Simulation summary

At the r2SCAN+rVV10 level, a-Hf0.59Al0.41O0.86N0.623 (remark: a learned potential made the glass) shows an average BEC of Al of 2.84 e, an average BEC of Hf of 4.67 e, an average BEC of N of -2.94 e and an average BEC of O of -2.43 e.
According to r2SCAN+rVV10, amorphous 58.8SiO2·17.6K2O·23.5GeO2 (remark: a learned potential made the glass; the cells have voids; this method failed its lab check; its conductivities tend to be low) has an Allen-Feldman thermal conductivity at 300 K of 0.560 W/(m·K) and a Dth at 300 K of 0.324 mm²/s.
At the r2SCAN+rVV10 level, a-Ge10Se57S33 (remark: a learned potential made the glass; this method failed its lab check; its conductivities tend to be low) shows a harmonic (Allen-Feldman) thermal conductivity at 600 K of 0.128 W/(m·K).
According to r2SCAN+rVV10, amorphous 53HfO2·34ZrO2·13TiO2 (remark: a learned potential made the glass) has a dens. of 7.390 g/cc, a modulus of elasticity in tension of 131.755 GPa, a cation coordination number (mean) of 6.310, a mean nearest-neighbour bond distance of 2.095 Å and a ΔEf of -3.644 eV/atom.
At the r2SCAN+rVV10 level, amorphous Sb28Ge24Se25Te23 (remark: a learned potential made the glass; this method failed its lab check; its conductivities tend to be low) shows a harmonic (Allen-Feldman) thermal conductivity at 100 K of 0.146 W/(m·K), a harmonic (Allen-Feldman) thermal conductivity at 150 K of 0.153 W/(m·K), a harmonic (Allen-Feldman) thermal conductivity at 200 K of 0.156 W/(m·K), a harmonic (Allen-Feldman) thermal conductivity at 250 K of 0.157 W/(m·K), a harmonic (Allen-Feldman) thermal conductivity at 400 K of 0.158 W/(m·K) and a harmonic (Allen-Feldman) thermal conductivity at 500 K of 0.159 W/(m·K).
At the r2SCAN+rVV10 level, a-(SnO2)0.592(In2O3)0.218(Ga2O3)0.19 (remark: a learned potential made the glass) shows a harmonic cV at 100 K of 0.166 J/(g K), a harmonic cV at 150 K of 0.247 J/(g K), a harmonic cV at 200 K of 0.309 J/(g K), a harmonic cV at 250 K of 0.356 J/(g K), a harmonic cV at 300 K of 0.390 J/(g K) and a harmonic cV at 400 K of 0.434 J/(g K).
According to r2SCAN+rVV10, amorphous C40Si38N22 at 2.234 g/cm³ (remark: a learned potential made the glass) has a pressure in the simulation cell of -5.0 GPa.
At the r2SCAN meta-GGA level, Ni82La12P6 amorphous alloy (remark: a learned potential made the glass) shows a harmonic cV at 100 K of 0.228 J/(g K), a harmonic cV at 150 K of 0.290 J/(g K), a harmonic cV at 200 K of 0.321 J/(g K), a harmonic cV at 250 K of 0.338 J/(g K), a harmonic cV at 300 K of 0.348 J/(g K) and a harmonic cV at 400 K of 0.359 J/(g K).
According to HSE06 hybrid DFT, the Zr_Al defect in a-La20Al20O60 (average over sites) (remark: this method missed its lab check; a learned potential made the glass) has a vertical charge transition level above the VBM, charge 0 to +1 of 3.07 eV, an unrelaxed charge transition level, energy below E_CBM, 0 → +1 in the 0 geometry of 2.20 eV, a vertical charge transition level above the VBM, charge -1 to 0 of 4.03 eV and an unrelaxed charge transition level, energy below E_CBM, -1 → 0 in the -1 geometry of 1.24 eV.
According to r2SCAN+rVV10, amorphous Si74C26 at 2.487 g/cm³ (remark: a learned potential made the glass; this method failed its lab check; its conductivities tend to be low) has a harmonic (Allen-Feldman) thermal conductivity at 600 K of 0.896 W/(m·K).
According to r2SCAN+rVV10, a-Ag25Ge9Te66 (remark: a learned potential made the glass) has a harmonic cV at 100 K of 0.179 J/(g K), a harmonic cV at 150 K of 0.195 J/(g K), a harmonic cV at 200 K of 0.202 J/(g K), a harmonic cV at 250 K of 0.206 J/(g K), a harmonic cV at 300 K of 0.207 J/(g K) and a harmonic cV at 400 K of 0.209 J/(g K).
At the r2SCAN+rVV10 level, amorphous 87.6SnO2·12.4Al2O3 (remark: a learned potential made the glass) shows a harmonic cV at 500 K of 0.493 J/(g K) and a harmonic cV at 600 K of 0.512 J/(g K).